{"compound": "Al4Ga3As7", "space_group": "R3m", "system": "R3m order with 43% unlike pairs", "method": "LDA", "remark": "doubtful: it includes the strain energy of another functional's geometry", "energy measured from that of the R3m ordering with an unlike-pair fraction of 14% [meV atom⁻¹]": 1.621}